antifluorite dipotassium selenide
functional: PBE
calculated band gap: 2.09 eV

marcasite FeS2 (Pnnm)
functional: HSE06
calculated band gap: 2.14 eV

Si2GeSn (P-4m2), -0.5% biaxial strain in the (001) plane
functional: B3PW91
calculated band gap: 1.25 eV

cubic disodium sulfide, biaxially strained by +1% in the (001) plane
functional: GW (G0W0@PBE)
calculated band gap: 4.14 eV